Computed values

Compound  Symmetry  System  Functional  Remark  Result  observed
TlGeTaO$_5$  Pnma  -  r2SCAN meta-GGA  -  ΔE$_f$ -2.17 eV per atom  -
TlAgAlF$_7$  Imma  -  r2SCAN+rVV10  or more  highest hole effective mass in any crystal direction 50 m_0  -
Si7S4  I-42m  temperature: 300  r2SCAN meta-GGA  -  highest principal lattice thermal conductivity (LTC) at 300 K from an r2SCAN phonon BTE calculation 7.02 W/mK; average lattice thermal conductivity κ$_L$ at 300 K without isotope scattering (Boltzmann transport equation, r2SCAN) 6.03 W/mK; four-phonon contribution to the total scattering rate of heat-carrying phonons at 300 K (BTE, r2SCAN) 34.7 %; phonon mean free path at which the normalized cumulative κ$_L$ reaches 0.5 (BTE with r2SCAN, T = 300 K) 67.4 nm; κ$_{lat}$ along the a axis at 300 K from the phonon Boltzmann equation in r2SCAN 5.46 W/mK; κ$_{ph}$(300 K) parallel to b from the Peierls–Boltzmann equation at the r²SCAN level 5.46 W/mK  -
ordered CuIn$_{1.5}$Al$_{0.5}$  P$\bar{4}$m2  -  phonons alone in r2SCAN, at 300 K  -  r2SCAN electron mean free path at 300 K 18.9 nm  -
MgCoIn$_2$ (101)  P4$_2$/mnm  no spin  DFT (PBEsol)  -  surface energy 1.15 J m⁻²  -
bismuth monotelluride  P$\bar{3}$m1  -  r2SCAN+D4  -  density ρ 7.92 g/cm³; energy relative to competing phases 3 meV per atom; DOS at E$_F$ 0.02 per eV per atom  density = 8.23 g/cm³ (tsumoite, calculated from X-ray cell)
Ru3OsSi4  R3  -  r2SCAN meta-GGA  -  incompressibility 224 GPa  -
indium triiodide  C2/m  -  r2SCAN meta-GGA  -  V/N 42.1 Å3/atom  -